Simulation summary

| crystal | system | functional | remark | energy change on moving the solute from a substitutional site in bulk TiSi2 to the segregation site [eV] |
|---|---|---|---|---|
| P substituting for Si at the coincidence interface of C54 TiSi2(001) with Ti-terminated TiN(111) | replacing Si at a distance of 1.1 Å from the interface plane, one solute per 1.38 nm², 7:19 surface-cell ratio, relative rotation 4.2°, TiN under -3.1% and -3.6% strain, lattice constants a < b < c | r2SCAN | not checked against measurements; an idealized interface, with no sites tried inside the TiN; may not be fully relaxed; the host has moments that may be an artifact; the interface was relaxed in a higher electronic state | -0.24 |